{"formula": "γ-SeO2", "case": "(001)-plane biaxial strain: -3%", "xc": "TASK", "calculated minimum direct band gap [eV]": 4.748}